crystal, system, method, remark, result
"gallium zinc oxide (amorphous, 5 Ga per 1 Zn)", "Ga atom (bonded to 5 O at 1.90 to 1.96 Å) (the higher in coupling of 2 such), pristine structure from quench run 4", HSE06 on r2SCAN geometries, such values missed their lab check; a learned potential made the glass, ⁷¹Ga quadrupolar coupling constant C_Q 19.9 MHz
a-InGaZnO (In:Ga:Zn = 1:4:1), "Ga atom (bonded to 4 O at 1.78 to 1.86 Å), pristine structure from quench run 7", DFT (r2SCAN), such values missed their lab check; a learned potential made the glass, ⁷¹Ga quadrupolar coupling constant C_Q 20.7 MHz; asymmetry parameter η of the electric field gradient tensor 0.41